Computed values

Calculations on the (100) surface of MnCoCaGe$_{2}$ [I-4m2, tetragonal] (slab thickness = 7.9 Å) with HSEsol yield a theoretical band gap of 0.0 eV. Calculations on the (100) surface of AgCuAl2Te4 [I-42m, #121] (9.1 Å film) with HSE yield a theoretical band gap of 1.4 eV. With GGA-PBEsol, we obtain for the (11-20) surface of ordered Cd$_{0.5}$Hg$_{0.5}$S$_{0.5}$Se$_{0.5}$ [P3m1, trigonal] (slab thickness = 8.5 Å) a theoretical band gap of 1.2 eV. Calculations on AuLuBaTe$_{3}$ [Cmcm, orthorhombic] with HSE yield a theoretical band gap of 1.1 eV. With HSE, we obtain for a (110)-oriented film of Mo$_{4}$W$_{3}$Nb$_{4}$ (thickness ≈ 9 Å, indices referred to the ordered cell, Ta substituted for the outermost W) a theoretical band gap of 0.0 eV. With HSE, we obtain for the (10-11) surface of BaNa$_{4}$As$_{2}$ [R-3m, rhombohedral] (slab thickness = 12.8 Å) a theoretical band gap of 0.5 eV. Calculations on the (11-20) surface of LiLuSTe [P3m1] (6.1 Å film) with r²SCAN yield a theoretical band gap of 2.1 eV. With HSE, we obtain for the (100) surface of Mg4Ag3 [I4/mmm] (5.0 Å film) a theoretical band gap of 0.0 eV. Calculations on the (100) surface of NbW4Mo [C2/m] (7.8 Å film) with HSE yield a theoretical band gap of 0.0 eV. Calculations on Fr$_{3}$As [P6$_{3}$/mmc, hexagonal] with HSE yield a theoretical band gap of 0.0 eV. With GW (G0W0@r2SCAN), we obtain for GeBi$_{2}$Se$_{4}$ [R3m, rhombohedral] a theoretical band gap of 0.4 eV. With HSE, we obtain for Mg2ScAs2 [P-3m1] a theoretical band gap of 0.0 eV. With HSE, we obtain for WNb$_{3}$C$_{4}$ [Fmm2, orthorhombic] a theoretical band gap of 0.0 eV. Calculations on TaTiSi [P4/nmm, tetragonal] with PBEsol+DMFT yield a theoretical band gap of 0.0 eV. Calculations on Fe2CoPd3 [P4/mmm] with HSE yield a theoretical band gap of 0.0 eV. With optPBE-vdW, we obtain for NiK$_{2}$Cs$_{2}$O$_{4}$ [Cm, monoclinic] a theoretical band gap of 0.0 eV.